First-principles data

Task: estimate the PET-MAD-S 1.6 (machine-learned potential) result for monoclinic InAgSeTe [Cc].
Answer: volume 31 Å3/atom

Q: What does optB88-vdW give for the tetragonal Zn₄Pt₂Sr(100) surface [P4₂/mnm] (t_film = 11.5 Å)?
A: The work function is 3.7 eV.

Task: estimate the PET-OMat-S (machine-learned potential) result for HgZn3S3Te [P3m1].
Answer: lowest Γ-point phonon frequency excluding acoustic modes (imaginary reported as negative) 32.41 cm^-1

Q: What does HSEsol give for tetragonal Sc₄AsTe₃ [I4/mmm]?
A: The density of states within about 0.2 eV of the Fermi energy is 0.392 states/eV per atom.

Task: estimate the PBEsol result for orthorhombic W₂TiZr₃Si₄ [Amm2].
Answer: volume 16 Å3/atom

Task: estimate the r2SCAN result for NaLi2Nb3Rh3In3 [Imm2].
Answer: Debye temperature (elastic) 367.9 K

Task: estimate the r2SCAN+D3(BJ) result for neutral arsenic on the indium site (site 3 of 4) in orthorhombic Al₂In₄P₃As₃ [Pmm2] (24-atom host supercell, chemical potentials taken from the elemental phases).
Answer: formation energy 2.2 eV

Task: estimate the r2SCAN result for neutral germanium on the aluminum site (next to 3 Ge and 1 Pt) in rhombohedral Al₆PtY₂Ge₄ [R-3m] (52-atom host supercell, chemical potentials taken from the elemental phases).
Answer: formation energy 1.4 eV